{"compound": "CeAg3Br8", "space_group": "R-3m", "method": "r2SCAN+rVV10", "ρλ along the worst axis [×10⁻¹⁶ Ω m²]": 120, "spin polarization of the current [%]": -100}
{"compound": "ZrPdPt", "space_group": "Cmcm", "method": "DFT (r2SCAN)", "DOS at E_F [per eV per atom]": 0.51}
{"compound": "monoclinic VYF7", "space_group": "P21/c, no. 14", "method": "r2SCAN+U", "C46 [GPa]": -24.8}
{"compound": "rhombohedral Ge5Te6", "space_group": "R-3m, no. 166", "method": "r2SCAN+rVV10", "ħω_p (intraband, unscreened) [eV]": 3.33, "lowest principal unscreened plasma frequency [eV]": 2.66, "total solar absorptance of an opaque surface [%]": 39, "T_lum (film thickness 10 nm) [%]": 8, "interband ε_2 averaged over 800–2500 nm": 17}
{"compound": "trigonal BeZnS2", "space_group": "P3m1, no. 156", "method": "DFT (r2SCAN)", "formation energy from the elements [eV per atom]": -1.05}
{"compound": "triclinic In3Cu7", "space_group": "P-1, no. 2", "method": "DFT (r2SCAN)", "L* value": 86, "CIELAB red-green coordinate a*": -1, "CIELAB yellow-blue coordinate b*": 0.00, "chroma in the CIE L*a*b* colour space": 1}
{"compound": "monoclinic C13H15BrO3", "space_group": "P21, no. 4", "method": "r2SCAN+rVV10", "bulk modulus [GPa]": 11}
{"compound": "Y2MgPd", "space_group": "P4/mmm", "method": "DFT (r2SCAN)", "ε_2^inter(0.5 eV)": 78, "ε_2^inter(0.75 eV)": 52, "ε_2^inter(1 eV)": 27, "ε_2^inter(1.25 eV)": 19, "ε_2^inter(1.5 eV)": 14, "ε_2^inter(2 eV)": 11}